Crystal, Space group, System, Theory, Remark, Result
TS of the ligand exchange ReF6(g) + Al(CH3)2Cl(g) → ReClF5(g) + Al(CH3)2F(g), -, "on the doublet potential energy surface, step 1 of 2", ωB97X-D3(BJ), -, abs(ν_imag) 104 cm-1; Hirshfeld group charge Q of the atoms originating from the first reactant 0.11 e; sum of atomic spin populations over the first reactant 0.98
bond-breaking step Al(C2H5)3* → Al(C2H5)2* + C2H5* on η2-CuAl(001) (b < c < a) terminated in Al/Cu, -, -, RPBE//rev-vdW-DF2, this method puts whole depositions too far uphill, "energy change of the surface reaction, each species adsorbed on its own -0.47 eV"
β-Ga2O3, C2/m, "Au on Ga's site, charge +1, spin 1/2, on the Ga site with 6 O at a mean 2.00 Å, about C1 symmetry, nucleus: Ga with 6 O at 1.91 to 2.19 Å, 3.17 Å from the atom with the most spin", HSE06, the isotropic part lacks core polarization, gallium-69 contact hyperfine constant -21.7 MHz; dipolar hyperfine coupling T(⁶⁹Ga) (A∥ = A_iso + 2T) 0.27 MHz
Ge(100)-(2×1) surface made up of H–Ge–Ge–SH dimers with all SH groups on one side of the row, -, "band of the antisymmetric C-H stretch of CH3 bonded to Si (6 modes per cell) at the reacting site after the step S-H* + SiMe3(NMe2) → S-SiMe3* + HNMe2, simulation cell of 1.3 nm²", PBEsol, the product may have lower forms, mean bond distance of the stretching bonds 1.103 Å
"SiF3–OSiH3 + H3O⁺(aq) (Si–O acid hydrolysis, SiO2 cluster model)", -, "6 additional explicit water molecules, 1 M etchant, associative mechanism", ωB97M-V/C-PCM//B3LYP-D4, "this method missed its lab check; in ωB97M-V/SMD it lies below a neighboring minimum, so is no barrier from that side; probably too high, as the hydronium must stay beside the bond", "relative free energy of the second transition structure (H transfer) at 25 °C, with the sum of the isolated reactants set to zero 46.1 kJ/mol"
R3m InGaZnO4 with 11.1% of the Zn atoms replaced by Re (1.4×10²¹ cm⁻³), -, "crystal with Ga and Zn in separate layers, ordered array of neutral dopants, lattice fixed at undoped r2SCAN, site symmetry 1, no SOC", HSE06 on r2SCAN geometries, not checked against measurements, calculated undoped host band gap 2.995 eV
"indium gallium oxide (amorphous, 1 In per 1 Ga)", -, "O atom (bonded to 3 In and 1 Ga; 3.29 Å from the defect) at interstitial H (charge -1; as H on metal; nearest metals Ga at 1.7 Å, Ga at 2.0 Å, In at 3.1 Å, In at 3.1 Å and In at 3.3 Å)", LAK on r2SCAN geometries, such values missed their lab check; a learned potential made the glass; usually not the lowest form at this charge, nuclear quadrupole coupling constant C_Q of ¹⁷O 1.47 MHz
gas-phase reaction MoOCl4 + Si(CH3)(OSiH3)3 → Mo(OSi(OSiH3)3)(CH3)Cl4, -, second reactant: a molecular model of a methyl; surface modeled: a low-k organosilicate, r2SCAN-D4//ωB97X-D3(BJ) (ωB97X-V for some structures), not checked against measurements; a lower saddle may exist, singlet TS enthalpy relative to isolated reactants (T = 298 K) 195.9 kJ/mol
"(NH2 + H)/GaN(10-10) (1 NH2 per top Ga site, 1 H per top N site)", -, "etch step *Ga + *NH2 + HF(g) + H2O(g) → *Ga-F + H2O(g) + NH3(g) (HF turning NH2 into NH3, with H2O as the proton's relay), in-plane cell area of 0.99 nm²", rev-vdW-DF2//r2SCAN+rVV10, not checked against measurements; a better way to the gas may need less, "overall E_a (max. rise from any state to a later one, incl. desorption) 0.88 eV"
"indium zinc oxide (amorphous, 1 In per 1 Zn)", -, "O atom (neighbours Zn at 2.10 Å (which has 4 O), In at 2.19 Å (5 O), Zn at 2.21 Å (5 O), In at 2.30 Å (6 O); 2.35 Å from the defect) at an O vacancy (charge +2; the missing O was bonded to 2 In and 2 Zn; nearest metals Zn at 2.1 Å, In at 2.3 Å, Zn at 2.5 Å, In at 3.0 Å and In at 3.6 Å)", HSE06 ΔSCF on r2SCAN geometries, "not checked against measurements; a learned potential made the glass; includes a lasting rearrangement of the glass; without the cell's charged background, about 0.2 eV higher per unit of positive charge", XPS chemical shift ΔE_b of the O 1s level relative to its mean in the defect-free film 0.22 eV
an extra Bi atom in amorphous Ni60Nb40, -, "relaxed from the largest voids, mean over sites", RPBE on r2SCAN geometries, not checked against measurements; a learned potential made the glass, solution energy relative to bulk Bi 1.93 eV
"Ta interstitial in hydrogenated amorphous silicon nitride (a-SiN:H, 20 at.% H)", -, "q = 0, mean over supercells", r2SCAN, the glass is a bond-switching model, Bader net charge q_B of Ta at the top of the migration barrier 1.83 e; net spin moment at the transition state of migration 1 μ_B; first-neighbor distance of Ta at the saddle point for migration 1.75 Å; strain energy of the glass at the transition state of migration 10.26 eV
sphalerite zinc(II) selenide, -, "Al–N complex (Al_Zn–N_Se), charge 0, C3v symmetry, local vibrational mode: the 3rd highest of 4", r2SCAN, -, 2nd highest kinetic energy distribution (KED) fraction among the 3 selenium atoms 2.49 Å from the defect's aluminum 0.03; fraction of the mode's kinetic energy on a Se atom 2.49 Å from the defect's Al atom (3rd largest fraction among 3 such atoms) 0.03; angle between ⟨111⟩ and the displacement of the defect Al atom 0 degrees
heavily doped ZnTe (F-43m) with 3.12% substitution of Zn by Ga ([Ga] = 5.6×10²⁰ cm⁻³), -, "ordered doping with neutral centers, lattice parameters constrained to undoped r2SCAN+rVV10 values, excluding spin-orbit coupling", TASK on r2SCAN geometries, not checked against measurements; one dopant per cell can't show mixed charge states, number of free carriers each dopant contributes to the host bands 0.00
gaseous YCl2(NEtMe), -, name: dichloro(ethylmethylamido)yttrium, binary-encounter-Bethe (BEB) theory on G0W0 levels//ωB97X-D3(BJ), not checked against measurements, Maxwellian electron-impact ionization rate coefficient at T_e = 2 eV 6.5e-16 m³/s; Maxwellian electron-impact ionization rate coefficient at T_e = 3 eV 5.2e-15 m³/s; Maxwellian electron-impact ionization rate coefficient at T_e = 5 eV 3.3e-14 m³/s; Maxwellian electron-impact ionization rate coefficient at T_e = 10 eV 1.7e-13 m³/s
polar orthorhombic (Pca21) HfO2 with Sc on 6.25% of the cation sites and H on 3.12% of the anion sites, -, "zero stress, single Hf30Sc2O62H2 SQS cell, homogeneous polarization switching with polar and spacer layers interchanged", PBEsol, not checked against measurements, "end-point energy difference of the switching path (final minus initial) at fixed dopant arrangement 18.3 meV per formula unit; c-axis spontaneous polarization, half the polarization change on switching 52.7 μC/cm2"